DFT results

Within r²SCAN, the 18 Ga atoms in amorphous In-Ga-Zn oxide (In:Ga:Zn = 2:1:1) (defect-free, quenched sample 2) (remark: not checked against measurements; a learned potential made the glass) is found to have an rms deviation of per-atom initial-state Ga 1s shifts from their mean of 0.23 eV, a minimum initial-state ΔBE(Ga 1s) referenced to the average BE of -0.39 eV and a maximum initial-state Ga 1s binding-energy shift relative to the mean over these atoms of 0.35 eV.
A C atom (in C5H5; bonded to H and 2 C, and to 2 Ru of the surface) of the adsorbed product of the step RuCp2 → Ru(C5H5)* + C5H5* on uncovered (0001) face of ruthenium (coverage 0.99 × 10¹⁴ cm⁻²) was studied in r2SCAN on r2SCAN+rVV10 geometries (remark: the product may have lower forms), where its Bader charge on C in the ground state equals -0.19 e, its Bader atomic charge q(C) in the core-hole final state, hole charge counted equals -1.19 e and its Bader electrons gained by the adsorbate upon core-hole creation (overestimates the charge transfer) equals 0.84.
gaseous Zr(OMe)4(py) (py: pyridine) was studied in PBE0-D3(BJ), where its dipole moment equals 4.60 D, its energy of the highest occupied molecular orbital equals -7.00 eV, its theoretical E_gap (HOMO-LUMO) equals 5.52 eV, its E_ZPVE equals 671.9 kJ mol⁻¹, its S°_298 equals 643 J/(mol K) and its harmonic wavenumber of the most intense infrared absorption equals 1211 cm-1.
the gas-phase DEA reaction ReO2Cl + e⁻ → ReO2 + Cl⁻ was studied in PBE0-D3(BJ)//ωB97X-D3(BJ) (remark: not checked against measurements), where its minimum energy thermochemically required for the reaction at 0 K equals 1.15 eV.
an adlayer of iPr-amd on Ni/Si-terminated NiSi(010) (axes b < a < c) (1.73 nm² cell, iPr-amd: N,N'-diisopropylacetamidinate) was studied in rev-vdW-DF2 (remark: not checked against measurements; a forced packing, past saturation), where its average formation energy ΔE_form per adsorbed species at 2.3 adsorbates/nm², with gaseous CH4, NH3 and H2 as references equals 5.78 eV.
Within r²SCAN, interstitially incorporated Ru in amorphous La2O3 (net charge +1, Fermi energy at midgap, cell average over ground-state sites) (remark: not checked against measurements; a learned potential made the glass; the glass settled further in some cells) is found to have an E_sol (ref. bulk Ru) of 1.54 eV and a solution energy relative to a free Ru atom of -4.74 eV.
Within ωB97M-V//ωB97X-D3(BJ), gaseous Pd(acac)⁺ (singlet, cation of: (acetylacetonato)palladium) is found to have an electronic energy difference (triplet minus singlet) of 0.20 eV.
Within r2SCAN+rVV10, hydroxylated β-Ga2O3(010), with 5.8 terminal OH and 5.8 bridging OH per nm², after replacing 5.8 OH per nm² by F (1.37 nm² cell) is found to have a mean net atomic charge (Bader) before modification, surface Ga that gains 1 added F neighbors of 1.97 e, a mean Bader charge of surface Ga bonded to 1 added F, after modification of 2.02 e, a mean Ga–O back-bond length before modification, for back bonds that stay intact, surface Ga bonded to 1 of the added F of 1.904 Å and a post-modification average Ga–O back-bond distance (unbroken bonds) at surface Ga sites with 1 added F of 1.897 Å.
Within HSE06 on r2SCAN geometries, an O atom (neighbours Ga at 1.83 Å (which has 3 O), Zn at 1.95 Å (4 O), Zn at 1.97 Å (4 O); 2.77 Å from the defect) at an O vacancy (charge +1; the missing O was bonded to 1 In, 1 Ga and 2 Zn; nearest metals Ga at 1.9 Å, Zn at 1.9 Å, In at 2.1 Å, Zn at 2.4 Å and In at 3.3 Å) in non-crystalline In–Ga–Zn oxide with [In]:[Ga]:[Zn] = 1:1:2 (remark: a learned potential made the glass; it may ionize in a larger cell; this form is never the stable one in HSE06) is found to have a Ns↑ − Ns↓ in the atom's PAW sphere of 0.006 electrons and an on-site p spin magnetisation within the PAW radius of 0.057 electrons.
Within PBEsol on r2SCAN geometries, Ag impurity in cobalt silicide CoSi2 (Fm-3m) (chemical potentials bounded by the elemental phases or spontaneous vacancy formation, competing compounds not considered) (remark: not checked against measurements; this route is in doubt) is found to have a Co-rich equilibrium activation enthalpy of interstitial diffusion, with its most stable site as the zero of energy of 3.17 eV and a Si-rich equilibrium activation enthalpy of interstitial diffusion, with its most stable site as the zero of energy of 3.85 eV.
Within r2SCAN + Boltzmann transport with a constant mean free path, LuAgSn intermetallic (P-62m) (r2SCAN-relaxed structure) (remark: not checked against measurements) is found to have a [ρ(B) − ρ(0)]/ρ(0) (orbital, B ⊥ J, mean of three axes, Bλ = 100 T nm) of 1.4 %, a [ρ(B) − ρ(0)]/ρ(0) (orbital, B ⊥ J, mean of three axes, Bλ = 1000 T nm) of 74 %, a relative resistivity change from orbital motion in a longitudinal magnetic field, averaged over three axes at Bℓ = 100 T nm of 0.40 % and a relative resistivity change from orbital motion in a longitudinal magnetic field, averaged over three axes at Bℓ = 1000 T nm of 11 %.
Ti(N(CH3)2)2(NH)Cl2 adsorbed on N/Ti-terminated TiN(100) was studied in r2SCAN+rVV10//rev-vdW-DF2 (remark: the same calculation in rev-vdW-DF2 missed its lab check), where its formation energy (reference states: Ti(s), CH4(g), NH3(g), HCl(g), H2(g)) equals -4.17 eV.